First-principles data

r²SCAN run on melt-quenched amorphous La0.52Si0.48O1.74 (remark: a learned potential made the glass) finished: formation energy E_f = -3.383 eV atom⁻¹
r2SCAN+rVV10 run on amorphous Si68Y20Al12 oxynitride with 60% N (remark: a learned potential made the glass) finished: high-frequency dielectric constant = 3.74, total static dielectric constant = 10.3
r2SCAN with HSE06's shift run on melt-quenched amorphous silicon aluminum oxynitride (Al/(Si+Al) = 0.39, N/(N+O) = 0.54) (remark: a learned potential made the glass) finished: calculated Eg (Tauc) = 5.015 eV, n (λ = 633 nm) = 1.850
r2SCAN+rVV10 run on amorphous C48B42H10 at 1.727 g/cm³ (remark: a learned potential made the glass; this method failed its lab check; its conductivities tend to be low) finished: thermal conductivity (Allen-Feldman, 100 K) = 0.383 W m-1 K-1, thermal conductivity (Allen-Feldman, 150 K) = 0.654 W m-1 K-1, thermal conductivity (Allen-Feldman, 200 K) = 0.905 W m-1 K-1, thermal conductivity (Allen-Feldman, 250 K) = 1.12 W m-1 K-1, thermal conductivity (Allen-Feldman, 400 K) = 1.53 W m-1 K-1, thermal conductivity (Allen-Feldman, 500 K) = 1.68 W m-1 K-1
r²SCAN run on a-Ni0.5B0.38W0.12 (remark: a learned potential made the glass) finished: specific electrical resistance at 300 K (Kubo-Greenwood) = 175 micro-ohm cm
r2SCAN with HSE06's shift run on melt-quenched amorphous Si0.66Al0.14Ti0.12B0.08O1.89 (remark: a learned potential made the glass) finished: calculated Eg (Tauc) = 4.681 eV, n (λ = 633 nm) = 1.589
r2SCAN+rVV10 run on melt-quenched amorphous Te0.68Si0.2In0.12 (remark: a learned potential made the glass) finished: high-frequency dielectric constant = 10.1, total static dielectric constant = 18.9
r2SCAN+rVV10 run on melt-quenched amorphous silicon-nitrogen-hydrogen (41 at.% Si, 21 at.% N and 38 at.% H, density 2.170 g/cm³) (remark: a learned potential made the glass) finished: cv (harmonic, 100 K) = 0.270 kJ/(kg K), cv (harmonic, 150 K) = 0.445 kJ/(kg K), cv (harmonic, 200 K) = 0.605 kJ/(kg K), cv (harmonic, 250 K) = 0.746 kJ/(kg K), cv (harmonic, 300 K) = 0.867 kJ/(kg K), cv (harmonic, 400 K) = 1.05 kJ/(kg K)
r2SCAN+rVV10 run on amorphous Ge19Se72S9 (remark: a learned potential made the glass) finished: cv (harmonic, 500 K) = 0.331 kJ/(kg K), cv (harmonic, 600 K) = 0.334 kJ/(kg K)
r2SCAN+rVV10 run on amorphous As39Se42S19 (remark: a learned potential made the glass; this method failed its lab check; its conductivities tend to be low) finished: thermal conductivity (Allen-Feldman, 600 K) = 0.149 W m-1 K-1
r2SCAN+rVV10 run on amorphous Ta54Nb46 oxide (remark: a learned potential made the glass; the cells have voids) finished: cv (harmonic, 500 K) = 0.425 kJ/(kg K), cv (harmonic, 600 K) = 0.441 kJ/(kg K)
r2SCAN+rVV10 run on melt-quenched amorphous Ti0.6Si0.2La0.14Hf0.06O1.93 (remark: a learned potential made the glass) finished: cv (harmonic, 500 K) = 0.664 kJ/(kg K), cv (harmonic, 600 K) = 0.692 kJ/(kg K)
r²SCAN run on melt-quenched amorphous O-In (40 at.% In, balance O), holes trapped by the film itself, mean over sites (remark: the same calculation in HSE06 failed its lab check; a learned potential made the glass) finished: E(2+/+) - E_VBM = 0.64 eV, E(+/0) - E_VBM = 0.04 eV, E(2+/0) - E_VBM = 0.34 eV
r2SCAN with HSE06's shift run on melt-quenched amorphous silicon aluminum boron oxynitride (Al/(Si+Al+B) = 0.37, B/(Si+Al+B) = 0.12, N/(N+O) = 0.2) (remark: a learned potential made the glass) finished: calculated Eg (Tauc) = 5.861 eV, n (λ = 633 nm) = 1.652
r2SCAN+rVV10 run on melt-quenched amorphous Te0.68Si0.25Sb0.07 (remark: a learned potential made the glass) finished: mean Born effective charge of antimony = 2.58 e, mean Born effective charge of silicon = 1.85 e, mean Born effective charge of tellurium = -0.96 e
r2SCAN with HSE06's shift run on melt-quenched amorphous B0.58Si0.32P0.1O1.76 (remark: a learned potential made the glass) finished: calculated Eg (Tauc) = 7.767 eV, n (λ = 633 nm) = 1.482